First-principles data

Q: What does r2SCAN meta-GGA give for Rh5Sc2Te in Pbam, orthorhombic?
A: The resistivity–mean free path product along the worst axis is 49.3 ×10⁻¹⁶ Ω m².